DFT results

Within DFT-PBEsol, RbYRuH6 [F-43m] (on the lattice of KYRuH6) is found to have a lowest q = 0 optical phonon frequency ν_opt (minus sign if imaginary) of 111.1 1/cm, a ⟨ε∞⟩ of 5.692, a direction-averaged n(0) of 2.386 and a refractive index difference ne − no of 0.000.